DFT results

Q: What does PET-OMat-S (machine-learned potential) give for tetragonal Pt18Fe4CrV in I4/mmm, no. 139 (biaxial ε∥ = -2.4%, (001) plane) (remark: not the ground state)?
A: The mean atomic volume is 14.6 Å³ per atom.